Task: estimate the r2SCAN result for monoclinic Ta₃LaO₉ (space group P2₁/m).
Answer: average surface energy of the equilibrium crystal shape 1.05 J/m^2, percentage of total facet area from the dominant form in the equilibrium morphology 28 %, flatness of the Wulff polyhedron 1.32, elongation of the Wulff polyhedron 1.07, Wulff shape sphericity Ψ 0.88 and formation energy of a 5 nm nanoparticle -3.197 eV/atom

Task: estimate the r2SCAN result for a neutral Ag monovacancy in monoclinic VAgCs₂TeS₃ (space group Cc).
Answer: vacancy-induced Δμ_tot 1 μB

Q: What does r2SCAN give for the (100) facet of orthorhombic Zn₃Cd₂O₅ (space group Pna2₁)?
A: The ionization energy is 5.68 eV.

Q: What does r2SCAN give for Li6BaCa3P2N8 (space group P-3m1)?
A: The ion-clamped dielectric constant (r²SCAN) is 5.08.